Calculated properties

[DFT (PBEsol)] HgCdSSe (P3m1), neutral vacant Hg site, 36-atom supercell, referenced to the pure elements (remark: doubtful: it includes the strain energy of another functional's geometry): ΔEf = 1.6 eV
[PET-OMAD-S (machine-learned potential)] ordered PbSe0.25Te0.75 (R-3m), neutral Se-on-Te antisite (site 2 of 2), 32-atom supercell, referenced to the pure elements: ΔEf = -0.3 eV
[DFT (PBE)] hexagonal CdTe, neutral Te-on-Cd antisite, cadmium-rich, 36 atoms/cell: ΔEf = 3.1 eV
[DFT (PBE)] ordered Ge0.7Si0.3 (R3m), neutral vacant Ge site (site 4 of 7), germanium-rich, 30 atoms/cell (remark: doubtful): ΔEf = 2.4 eV
[AM05] TaSTe (I-4m2), neutral vacant Te site, 24-atom supercell, referenced to the pure elements (remark: doubtful: it includes the strain energy of another functional's geometry): ΔEf = 1.4 eV
[PBE+D3(BJ)] W3MoS4Te4 (Pm), neutral S vacancy (site 4 of 4), 24-atom cell, from the pure elements: ΔEf = 2.8 eV
[PET-OMat-S (machine-learned potential)] Ti3TaSi3Ge (Pmm2), neutral Ta-on-Ge antisite, 32-atom supercell, referenced to the pure elements: ΔEf = 0.5 eV
[PET-MAD-S 1.6 (machine-learned potential)] CdHgZn2S4 (P3m1), neutral Cd-on-Hg antisite, 32-atom cell, from the pure elements: ΔEf = -1.2 eV
[PET-OMat-S (machine-learned potential)] RuTaN (P4/nmm), neutral Ru-on-Ta antisite, 24-atom supercell, referenced to the pure elements: ΔEf = 3.6 eV
[r2SCAN meta-GGA] Ga3BAs4 (P-43m), neutral As-on-B antisite, 32-atom supercell, referenced to the pure elements (remark: doubtful: it includes the strain energy of another functional's geometry): ΔEf = 0.3 eV
[SevenNet-0 (machine-learned potential)] ordered Ge0.875Si0.125 (Pmn2_1), neutral Si-on-Ge antisite (site 5 of 7), germanium-rich, 32 atoms/cell: ΔEf = 0.0 eV
[DFT (PBE)] Pb2Al2La (P-3m1), neutral Al-on-Pb antisite, 30-atom supercell, referenced to the pure elements: ΔEf = 0.1 eV
[r2SCAN meta-GGA] Nb4C3 (R-3m), neutral N interstitial, 28-atom cell, Nb-rich: ΔEf = -2.6 eV
[PET-OMat-S (machine-learned potential)] GeSi5 (P3m1), neutral Ge vacancy (site 2 of 2), 48-atom cell, Si-rich: ΔEf = 3.4 eV
[DFT (PBE)] Al2InScN4 (P3m1), neutral vacant Al site (site 2 of 2), 32-atom supercell, referenced to the pure elements: ΔEf = 8.2 eV
[PET-OMat-S (machine-learned potential)] ordered WS1.5Te0.5 (P3m1), neutral vacant S site (site 3 of 3), 24-atom supercell, referenced to the pure elements (remark: doubtful: it includes the strain energy of another functional's geometry): ΔEf = 3.1 eV
[DFT (PBE)] ordered Hf0.5Zr0.5O2 (P2_1), neutral vacant Hf site, 24-atom supercell, referenced to the pure elements (remark: doubtful: it includes the strain energy of another functional's geometry): ΔEf = 16.3 eV
[PBE+D3(BJ)] ordered InP0.5As0.5 (P3m1), neutral vacant In site (next to 1 As and 3 P), 36-atom supercell, referenced to the pure elements (remark: doubtful: it includes the strain energy of another functional's geometry): ΔEf = 3.5 eV
[r2SCAN meta-GGA] AlIn2Sc2N5 (R3m), neutral vacant In site (site 2 of 2), 40-atom supercell, referenced to the pure elements (remark: doubtful): ΔEf = 5.0 eV
[DFT (PBE)] GeSi4C (P3m1), neutral vacant Si site (site 2 of 4), 24-atom supercell, referenced to the pure elements (remark: doubtful: it includes the strain energy of another functional's geometry): ΔEf = 3.1 eV
[PW91] Al2GaIn2As5 (Cm), neutral As-on-Al antisite (site 1 of 2), 30-atom supercell, referenced to the pure elements (remark: doubtful: it includes the strain energy of another functional's geometry): ΔEf = 2.2 eV
[MACE-MPA-0 (machine-learned potential)] Ga4Mn (Im-3m), neutral Mn-on-Ga antisite, gallium-rich, 30 atoms/cell: ΔEf = 2.2 eV
[PET-OMat-S+D3(BJ) (machine-learned potential)] ordered In0.5Ga0.5Te (P-6m2), neutral vacant In site, 32-atom supercell, referenced to the pure elements: ΔEf = 1.9 eV
[DFT (PBEsol)] ZnCd5Se3Te3 (Cm), neutral vacant Se site (site 2 of 3), 36-atom supercell, referenced to the pure elements: ΔEf = 2.6 eV
[PET-OMAD-S (machine-learned potential)] L10 PdPt (P4/mmm), neutral Pt-on-Pd antisite, in-plane strain: -0.75% biaxial, plane: (001), cell size: 32 atoms, μ_Pt at the Pt-rich limit: ΔEf = -0.1 eV
[PET-OMAD-S (machine-learned potential)] InCu2ScO4 (P-3m1), neutral Sc-on-Cu antisite, -1% biaxial (0001) strain, 32-atom supercell, elemental reference states: ΔEf = -1.8 eV
[rSCAN] body-centered cubic Nb, neutral interstitial H atom, 32-atom supercell, referenced to the pure elements (remark: doubtful: it includes the strain energy of another functional's geometry): ΔEf = -0.6 eV
[DFT (PBEsol)] Ta4HfC5 (R-3m), neutral vacant Hf site, 40-atom supercell, referenced to the pure elements: ΔEf = 6.5 eV
[SevenNet-l3i5 (machine-learned potential)] NbTaCN (Pmm2), neutral vacant Ta site (next to 4 C and 2 N), 32-atom supercell, referenced to the pure elements: ΔEf = 3.2 eV
[DFT (PBE)] MnLi2Na4Cl8 (I4/mmm), neutral Li-on-Na antisite, 30-atom supercell, referenced to the pure elements: ΔEf = 0.0 eV
[PET-OMAD-S (machine-learned potential)] Mg2Ca (P6_3/mmc), neutral Mg-on-Ca antisite, magnesium-rich, 36 atoms/cell: ΔEf = 0.1 eV
[revPBE] In2Ga3P3As2 (Cm), neutral In-on-Ga antisite (next to 1 As and 3 P), 30-atom cell, from the pure elements (remark: doubtful: it includes the strain energy of another functional's geometry): ΔEf = 0.4 eV